With r²SCAN, we obtain for CaIr2Ga2 (space group P4/nmm) a number of 5d electrons per iridium atom in filled states of 8.3, an E_F-referenced center of mass of the occupied Ir 5d partial DOS of -2.40 eV, a number of 4s electrons per gallium atom in filled states of 1.2, an E_F-referenced center of mass of the occupied Ga 4s partial DOS of -7.00 eV, a number of 4p electrons per gallium atom in filled states of 2.2 and an E_F-referenced center of mass of the occupied Ga 4p partial DOS of -3.44 eV.
With r2SCAN+rVV10, we obtain for Sr2CaSnSe4 (space group No. 10) a number of 5s electrons per tin atom in filled states of 1.9, a centre of gravity of the occupied Sn 5s states with respect to the top of the valence band of -5.24 eV, a number of 5p electrons per tin atom in filled states of 1.7, a number of 4p electrons per selenium atom in filled states of 5.2 and a centre of gravity of the occupied Se 4p states with respect to the top of the valence band of -2.18 eV.
Calculations on CaCo2F6 (space group P-31m) with r2SCAN+U yield a number of 3d electrons per cobalt atom in filled states of 7.1, a centre of gravity of the occupied Co 3d states with respect to the top of the valence band of -2.17 eV, a number of 2p electrons per fluorine atom in filled states of 5.8 and a centre of gravity of the occupied F 2p states with respect to the top of the valence band of -3.98 eV.
With r²SCAN, we obtain for Ag2AuBi (space group No. 63) a number of 6p electrons per bismuth atom in filled states of 3.5 and an E_F-referenced center of mass of the occupied Bi 6p partial DOS of -3.44 eV.
With r2SCAN+rVV10, we obtain for C22H40N6NiO2 (space group No. 2) a number of 2p electrons per carbon atom in filled states of 2.8, a centre of gravity of the occupied C 2p states with respect to the top of the valence band of -6.13 eV, a number of 2p electrons per oxygen atom in filled states of 4.7 and a centre of gravity of the occupied O 2p states with respect to the top of the valence band of -5.14 eV.
With r²SCAN, we obtain for Pd4Ag4Au5 (space group I4/m) a number of 4d electrons per palladium atom in filled states of 9.4, an E_F-referenced center of mass of the occupied Pd 4d partial DOS of -2.07 eV, a number of 4d electrons per silver atom in filled states of 9.9, an E_F-referenced center of mass of the occupied Ag 4d partial DOS of -4.38 eV, a number of 5d electrons per gold atom in filled states of 9.8 and an E_F-referenced center of mass of the occupied Au 5d partial DOS of -4.14 eV.
Calculations on MgTaRu2 (space group Fm-3m) with r²SCAN yield a number of 5d electrons per tantalum atom in filled states of 3.8, an E_F-referenced center of mass of the occupied Ta 5d partial DOS of -2.67 eV, a number of 4d electrons per ruthenium atom in filled states of 7.6 and an E_F-referenced center of mass of the occupied Ru 4d partial DOS of -2.14 eV.
Calculations on Li2Sn5Cl12 (space group No. 12) with r2SCAN+rVV10 yield a number of 5s electrons per tin atom in filled states of 1.9, a centre of gravity of the occupied Sn 5s states with respect to the top of the valence band of -4.94 eV, a number of 5p electrons per tin atom in filled states of 1.3, a number of 3p electrons per chlorine atom in filled states of 5.5 and a centre of gravity of the occupied Cl 3p states with respect to the top of the valence band of -2.91 eV.
With r²SCAN, we obtain for Pt2Ag3 (space group Pm) a number of 5d electrons per platinum atom in filled states of 9.1, an E_F-referenced center of mass of the occupied Pt 5d partial DOS of -2.67 eV, a number of 4d electrons per silver atom in filled states of 9.8 and an E_F-referenced center of mass of the occupied Ag 4d partial DOS of -4.53 eV.
Calculations on Cs3PbCe3Te8 (space group No. 166) with r2SCAN+rVV10 yield a number of 4f electrons per cerium atom in filled states of 1.1, an E_F-referenced center of mass of the occupied Ce 4f partial DOS of -0.57 eV, a number of 5s electrons per tellurium atom in filled states of 1.7, an E_F-referenced center of mass of the occupied Te 5s partial DOS of -10.15 eV, a number of 5p electrons per tellurium atom in filled states of 4.6 and an E_F-referenced center of mass of the occupied Te 5p partial DOS of -1.59 eV.
Calculations on RbMn3O8 (space group No. 12) with r2SCAN+U yield a number of 4p electrons per rubidium atom in filled states of 6.0, a centre of gravity of the occupied Rb 4p states with respect to the top of the valence band of -9.15 eV, a number of 3d electrons per manganese atom in filled states of 4.8, a centre of gravity of the occupied Mn 3d states with respect to the top of the valence band of -4.76 eV, a number of 2p electrons per oxygen atom in filled states of 4.8 and a centre of gravity of the occupied O 2p states with respect to the top of the valence band of -3.48 eV.
Calculations on Ba2Zn2Si (space group C2/m) with r²SCAN yield a number of 5p electrons per barium atom in filled states of 6.0, an E_F-referenced center of mass of the occupied Ba 5p partial DOS of -13.94 eV, a number of 3d electrons per zinc atom in filled states of 10, an E_F-referenced center of mass of the occupied Zn 3d partial DOS of -7.24 eV, a number of 3p electrons per silicon atom in filled states of 4.3 and an E_F-referenced center of mass of the occupied Si 3p partial DOS of -1.81 eV.